the barium strontium titanium oxide BaSrTi$_{2}$O$_{6}$ [Pmm2] was studied in GGA-PBEsol, where its effective mass of electrons equals 0.64 m₀.
the magnesium tin zinc oxide MgSnZn$_{2}$O$_{4}$ [P$\bar{4}$2m] was studied in mBJ, where its effective mass of electrons equals 0.62 m₀.
Within GLLB-SC, AsNbO$_{4}$ [Pna2$_{1}$] (+0.8% uniaxial strain along [001]) is found to have an effective mass of electrons of 2.48 m₀.
Within r²SCAN, Cr$_{4}$S$_{3}$Se$_{3}$ [R3] (+1.6% uniaxial strain along [0001]) (remark: doubtful) is found to have an effective mass of electrons of 0.35 m₀.
Within PW91, In$_{4}$S$_{5}$Se [C2] is found to have an effective mass of electrons of 0.07 m₀.
Within rev-vdW-DF2, Al$_{3}$B$_{5}$N$_{8}$ [Pmm2] is found to have an effective mass of electrons of 0.67 m₀.
Within GGA-PBE, the lead lanthanum niobium oxide Pb$_{2}$LaNbO$_{6}$ [Fm$\bar{3}$m] is found to have an effective mass of electrons of 0.29 m₀.
SnSiO$_{4}$ [P2$_{1}$] was studied in PW91, where its effective mass of electrons equals 0.60 m₀.
Cs4HfGeCl12 [R-3m] was studied in GGA-PBEsol, where its effective mass of electrons equals 1.06 m₀.
Ga2Al2SnO8 [C2/m] (+3% uniaxial strain along [001], other dimensions held) was studied in GGA-PBE, where its effective mass of electrons equals 0.30 m₀.
Al$_{12}$As$_{9}$SbP$_{2}$ [Pm] (+2.4% biaxial strain in the (010) plane, other dimensions held) was studied in GGA-PBE, where its effective mass of electrons equals 0.12 m₀.
GeSi$_{5}$N$_{8}$ [Pm] was studied in GFN1-xTB (tight binding), where its effective mass of electrons equals 0.89 m₀.
Within GGA-PBEsol, SrSc2HfO6 [Pmc21] is found to have an effective mass of electrons of 1.32 m₀.
Within GGA-PBEsol, the lanthanum aluminum gallium oxide LaAl$_{2}$GaO$_{6}$ [R3] is found to have an effective mass of electrons of 0.37 m₀.
Within GGA-PBE, Zr$_{3}$Si$_{3}$N$_{8}$ [R$\bar{3}$m] (on the lattice of Ge3Si3N8) is found to have an effective mass of electrons of 0.44 m₀.
Within GGA-PBE, a free-standing 2D crystal of PbSeO$_{3}$ (+1.5% biaxial strain in its plane) is found to have an effective mass of electrons of 1.22 m₀.
GaIn$_{3}$Se$_{3}$S [P3m1] (+3% biaxial strain in the (0001) plane) was studied in r2SCAN+rVV10, where its effective mass of electrons equals 0.08 m₀.
Within WC, cubic AlF$_{3}$ (-2% biaxial strain in the (001) plane) is found to have an effective mass of electrons of 0.67 m₀.
the indium scandium oxide InSc$_{3}$O$_{6}$ [Cm] was studied in GGA-PBE, where its effective mass of electrons equals 0.61 m₀.
PCl$_{3}$ [P6$_{3}$] was studied in rev-vdW-DF2 (remark: doubtful), where its effective mass of electrons equals 1.13 m₀.
Li$_{5}$PS$_{4}$Cl$_{2}$ [Amm2] (-1.5% uniaxial strain along [010]) was studied in LDA, where its effective mass of electrons equals 1.18 m₀.
Within LDA, Sn$_{4}$S$_{7}$Se [R3m] (-2.4% biaxial strain in the (10-10) plane, other dimensions held) is found to have an effective mass of electrons of 0.34 m₀.
AlGaAsSb [Cm] was studied in GGA-PBE, where its effective mass of electrons equals 0.05 m₀.
Cu2GaAlO4 [P-3m1] (+2% biaxial strain in the (0001) plane) was studied in LDA, where its effective mass of electrons equals 0.53 m₀.
Within RPBE, WMoO6 [Amm2] (+3% uniaxial strain along [010]) (remark: doubtful) is found to have an effective mass of electrons of 0.55 m₀.
trirutile-type Ta$_{2}$MgO$_{6}$ (at 12 GPa) was studied in GGA-PBEsol, where its effective mass of electrons equals 1.30 m₀.
the lead hafnium tin oxide Pb$_{2}$HfSnO$_{6}$ [P4/m] was studied in LDA, where its effective mass of electrons equals 0.28 m₀.
AlSb [F-43m] (+3% biaxial strain in the (111) plane) was studied in GGA-PBEsol, where its effective mass of electrons equals 0.16 m₀. In the lab, unstrained AlSb (F-43m) shows an electron mass of 0.3 m_e (approximate).
Within r²SCAN, a sheet of CdF2 is found to have an effective mass of electrons of 0.54 m₀.
GeSi2O6 [C222] (at 6 GPa) was studied in GGA-PBEsol, where its effective mass of electrons equals 0.55 m₀.
Within GGA-PBEsol, the cadmium tin oxide CdSnO$_{3}$ [R32] (-1.5% biaxial strain in the (0001) plane) is found to have an effective mass of electrons of 0.16 m₀.
Within r2SCAN+D4, antifluorite Mg$_{2}$C is found to have an effective mass of electrons of 0.27 m₀.